At the rev-vdW-DF2 level, hexagonal boron nitride (under biaxial strain of -1.5% in the (0001) plane) shows a lattice constant a of 2.472 Å, a lattice constant c of 6.531 Å, a density of 2.384 g/cm³, a mean distance to the nearest neighbour of 1.427 Å, a shortest distance from N to its first shell of neighbours of 1.427 Å and a longest distance from N to its first shell of neighbours of 1.427 Å. As measured, unstrained BN (hexagonal, P63/mmc) has a = 2.509, c = 6.674 Å and a density of 2.3 g/cm³.

According to SevenNet-l3i5 (machine-learned potential), ordered In0.5Ga0.25Al0.25O (P-3m1, trigonal) has a formation energy of -1.7 eV per atom.

According to B3LYP, nickel(III) phosphate (P3121, trigonal) has a largest spin moment on one atom of 2.058 μB.

According to r²SCAN, SnWO5 (I4mm, tetragonal) has a volume of 19 Å³ per atom.

According to PBEsol, Pt2NiAg2Cu7 (Pmmm, orthorhombic) (under 4 GPa pressure) has a lattice constant a of 3.586 Å, a lattice constant b of 3.769 Å, a lattice constant c of 11.13 Å, a density of 12.25 g/cm³, a mean distance to the nearest neighbour of 2.542 Å and a shortest distance from Ag to its first shell of neighbours of 2.557 Å.

At the PBE level, Bi2InGaO6 (P-6m2) shows an electron effective mass of 0.37 electron masses.

At the WC level, ordered Ta0.25Nb0.75N (R-3m, rhombohedral) (remark: doubtful: it includes the strain energy of another functional's geometry) shows a formation energy of -1.1 eV per atom.

At the PBEsol level, Mg14CuCoO16 (P4/mmm) (-3% biaxial strain in the (001) plane) shows a lattice constant a of 8.185 Å, a lattice constant c of 4.271 Å, a density of 4.172 g/cm³, a mean distance to the nearest neighbour of 2.033 Å, a shortest distance from Co to its first shell of neighbours of 2.034 Å and a longest distance from Co to its first shell of neighbours of 2.135 Å.

At the PBE level, NiAl2 (P21/m) (+3.38% shear strain between [100] and [010]) shows a mean distance to the nearest neighbour of 2.491 Å, a shortest distance from Ni to its first shell of neighbours of 2.488 Å and a longest distance from Ni to its first shell of neighbours of 2.960 Å.

According to HSE06@PBE, ordered Sr0.25Ca0.75F2 (Pm-3m, cubic) (+1% [111] uniaxial strain) has a theoretical band gap of 9.3 eV.

At the optB88-vdW level, ordered ZnS0.6Se0.4 (R3m, rhombohedral) (under +4.5% shear between [0001] and [1-100]) shows a hole mass (harmonic mean over directions) of 0.346 m_e, an energy relative to the unstrained cell of 3.045 meV/atom and a shear stress of 1.024 GPa.

At the GFN1-xTB (tight binding) level, Ru6Ir (P-3m1) (-0.8% biaxial strain in the (10-10) plane) shows a volume of 14 Å³ per atom.